DFT results

Crystal  Space group  Method  Remark  Energy of mixing from Ba3GaO5 and Ba3InO5 in the I4/mcm structure [meV/atom]
tetragonal barium indium gallium oxide Ba6InGaO10  I-42m, No. 121  WC  doubtful: it includes the strain energy of another functional's geometry  8.166